Simulation summary

[r²SCAN+rVV10] Y5Sn3 [P63/mcm]: cohesive energy (Ec) = 4.91 eV/atom